| formula | space group | case | functional | remark | highest Γ-point phonon frequency [cm^-1] |
|---|---|---|---|---|---|
| Ge3Pb2C3 | Fmm2 | - | MACE-MPA-0 (machine-learned potential) | without LO-TO splitting | 487 |
| cubic LuBa2AsO6 | #225 | - | PET-OMat-S (machine-learned potential) | without LO-TO splitting | 691 |
| trigonal Co2NdMgP2 | #164 | - | SevenNet-l3i5 (machine-learned potential) | without LO-TO splitting | 350 |
| orthorhombic GaLiSSe | #24 | -3% biaxial strain parallel to (010) | DFT-PBEsol | without LO-TO splitting | 397 |